DFT results

Ba2Bi2O5 [P21/c] by DD-RSH-CAM with spin-orbit coupling -> calculated DD-RSH-CAM Eg(min. direct) − Eg(fundamental) 0.04 eV